Calculated properties

Within rev-vdW-DF2, Al(CH3CH(CH2)CH3)2Cl adsorbed on Al-terminated NiAl(100) is found to have a shortest bond from adsorbate Al to surface Al of 2.63 Å, a shortest bond from adsorbate Cl to surface Al of 2.30 Å, a Al-C bond length within the adsorbate of 2.00 Å, a longest C-C bond length within the adsorbate of 1.53 Å, a C-H bond length within the adsorbate of 1.15 Å and a Al-Cl bond length within the adsorbate of 2.44 Å.

Al(Me-amd)(C₂H₅) on the Al-terminated Ni₂Al₃(10-11) surface (Me-amd: N,N'-dimethylacetamidinate) was studied in rev-vdW-DF2, where its shortest bond from adsorbate Al to surface Al equals 2.56 Å, its shortest bond from adsorbate N to surface Al equals 1.99 Å, its shortest bond from adsorbate C to surface Al equals 2.06 Å, its longest Al-C bond length within the adsorbate equals 2.52 Å, its longest C-C bond length within the adsorbate equals 1.54 Å and its longest Al-N bond length within the adsorbate equals 1.97 Å.